Calculated properties

Crystal & Space group & System & Functional & Surface energy [J m⁻²] \\
\hline
W2MoSi6 (100) surface & C2/m, #12 & 15.7 Å slab & CHGNet 0.3.0 (machine-learned potential) & 0.62 \\
Al2InGaTe3Se & Immm & (010) surface, 5.8 Å film & PBEsol & 0.22 \\